We ran DFT (PBEsol) on CoSnF6 (R-3) and found that its E_f is -2.16 eV/atom.

We ran DFT (PBEsol) on CaCu4P2 (P42/mnm) and found that its E_f is -0.50 eV/atom.

When Al5GaN2P3As (Cm) is calculated with PET-OMat-S+D3(BJ) (machine-learned potential), the E_f is -0.58 eV/atom.

When K2TeBr4I2 (C2/m) is calculated with vdW-DF-cx (remark: doubtful: it includes the strain energy of another functional's geometry), the E_f is -1.27 eV/atom.

We ran vdW-DF2 on HfTi2Ru6Fe3C3 (C2/m) (remark: doubtful: it includes the strain energy of another functional's geometry) and found that its E_f is -0.17 eV/atom.

We ran HSE06 hybrid DFT on ZrMoSi (Pnma) (remark: doubtful: it includes the strain energy of another functional's geometry) and found that its E_f is -0.81 eV/atom.

We ran vdW-DF3-opt2 on Ge3Si2C (I-4m2) (remark: doubtful: it includes the strain energy of another functional's geometry) and found that its E_f is 0.39 eV/atom.

We ran optB86b-vdW on LiBi (P4/mmm) (remark: doubtful: it includes the strain energy of another functional's geometry) and found that its E_f is -0.39 eV/atom.

When AgTeCl6 (Fm-3m) is calculated with DFT (PBEsol), the E_f is -0.52 eV/atom.

When Hf4AuGeN2 (P-6m2) is calculated with r2SCAN meta-GGA, the E_f is -1.19 eV/atom.

When Cu3AgZn2Si2S8 (C2) is calculated with DFT-LDA (remark: doubtful: it includes the strain energy of another functional's geometry), the E_f is -0.61 eV/atom.

We ran HSE06 hybrid DFT on TaNbNi (Fmmm) (remark: doubtful: it includes the strain energy of another functional's geometry) and found that its E_f is -0.17 eV/atom.

When MoWS2Se2 (P2/m) is calculated with rev-vdW-DF2, the E_f is -0.81 eV/atom.

We ran r2SCAN meta-GGA on Ta3VPt4 (Fmm2) and found that its E_f is -0.68 eV/atom.

When Sc5Sb4Te (I4/m) is calculated with GAM (remark: doubtful: it includes the strain energy of another functional's geometry), the E_f is -0.45 eV/atom.

We ran TM on HfTiAuN (Cmcm) (remark: doubtful: it includes the strain energy of another functional's geometry) and found that its E_f is -1.26 eV/atom.